Calculations on SrFe₂(SeO₃)₄ (P2/m) with r2SCAN+U shifted to the HSE06 gap yield a n(589 nm) at 44° from c of 1.94, a principal refractive index at 589 nm (43° from a) of 1.97 and a nb(589 nm) of 2.04.